First-principles data

[r²SCAN+rVV10] Ru ad-cluster of 5 atoms on Cu(100), lowest-energy geometry found, no chemical reaction with the support (remark: this method missed its lab check): E_b = [n E_adatom/slab − E_cluster/slab − (n − 1) E_slab]/n = 1.18 eV, reaction energy for cluster(N) → cluster(N−1) + isolated adatom, all adsorbed = 0.91 eV, energy per atom above the bulk-metal reference = 1.64 eV, per-atom atomization energy of the supported cluster, to free atoms and the bare surface = 5.03 eV, fragmentation energy, N → 3 + 2 atoms, both fragments adsorbed = 2.06 eV
[LAK on r²SCAN geometries] amorphous InGaZnO4 (cooled at 270 K/ps), O atom (bonded to 2 In and 2 Ga; 2.70 Å from the defect) at interstitial H (charge -1; as a hydroxyl; nearest metals Ga at 2.5 Å, Zn at 2.6 Å, Zn at 2.7 Å, In at 2.7 Å and Zn at 2.8 Å) (remark: such values missed their lab check; a learned potential made the glass; it may ionize in a larger cell; metals trap two of the electrons, and in HSE06 such forms are almost never as stable as charge +1; includes a lasting rearrangement of the glass): ¹⁷O quadrupole coupling constant (C_Q) = 4.01 MHz
[ωB97X-D3(BJ)] gaseous IrCp, name: (cyclopentadienyl)iridium: zero point energy (ZPE) = 2.255 eV
[HISS + transition-state theory with r²SCAN prefactors] oxygen vacancy (V_O) in amorphous gallium zinc oxide with Ga:Zn = 1:2, S5 (156-atom structural model) (remark: a learned potential made the glass; not checked against measurements): activation energy for defect diffusion (charge +2, 100–400 °C) = 1.74 eV, log10 of the diffusion prefactor in cm²/s (charge +2, 100 to 400 °C) = 0.5
[r2SCAN] amorphous In-Ga-Zn oxide (In:Ga:Zn = 2:1:2), In atom (bonded to 5 O; 2.67 Å from the defect) at interstitial H (charge -1; as H on metal; nearest metals Zn at 1.5 Å, Zn at 1.9 Å, Zn at 2.3 Å, In at 2.7 Å and Zn at 3.3 Å) (remark: such values missed their lab check, which had only other elements; a learned potential made the glass; usually not the lowest form at this charge; includes a lasting rearrangement of the glass): ¹¹⁵In quadrupolar coupling constant C_Q = -308 MHz, EFG asymmetry parameter η = 0.62
[ωB97M-V//ωB97X-D3(BJ)] gas-phase dissociative electron attachment e⁻ + GaMe(NHMe) → Ga(NHMe) + CH3⁻ (remark: not checked against measurements): thermochemical onset at 0 K = 1.05 eV
[DD-RSH-CAM] YAG (YAG) (Ia-3d, #230), Y-site Zr (Zr_{Y}) (remark: this method missed its lab check on levels): PL band width W(300 K) for hole capture by the 0 state = 0.71 eV
[HSE06] sudburyite (palladium antimonide), relaxed using the r2SCAN functional: average carrier speed at the Fermi level = 11.3 ×10⁵ m/s
[r²SCAN with semicore states] amorphous In-Zn mixed oxide with a molar In-to-Zn ratio of 1:1, O atom (bonded to 2 In and 2 Zn at 2.01 to 2.19 Å), quenched sample no. 1, free of defects (remark: such values missed their lab check; a learned potential made the glass): ¹⁷O quadrupole coupling constant (C_Q) = 2.57 MHz
[ωB97M(2) with measured sublimation enthalpies and rev-vdW-DF2's formation energy of the solid] reaction TiCpCl3(g) + Si2Cl6(g) + 7 H2(g) → TiSi2(s) + 5/2 C2H4(g) + 9 HCl(g) (remark: the same calculation in ωB97M-V missed its lab check): ΔH_r at 298 K = 6.96 eV
[ωB97X-D3(BJ)] the transition state of the gas-phase addition Nb((CH3)3CN)(N(CH3)2)3 + NH3 → Nb((CH3)3CNH)(N(CH3)2)3(NH2), singlet path: magnitude of the imaginary vibrational frequency = 1527 1/cm, additional inter-reactant Nb–H bond distance = 2.15 Å, Mayer bond order (MBO) of the additional Nb–H bond linking the reactants = 0.18, sum of Hirshfeld atomic charges Σq over the fragment from reactant 1 = 0.14 e
[ωB97M-V/C-PCM//B3LYP-D4] aqueous GeF3-SnH3 + HF2⁻ reaction (Ge–Sn cleavage, GeSn cluster model), 1 M etchant, 3 more waters treated explicitly, associative channel (remark: this method missed its lab check; B3LYP-D4 and ωB97M-V disagree, so the saddle may be misplaced): free energy of activation ΔG_act (25 °C, max. rise from reactants or any prior minimum) = 105.4 kJ mol⁻¹, log10 of the pseudo-first-order Eyring rate constant per bond in s⁻¹ at 25 °C and 1 mol/L etchant = -5.7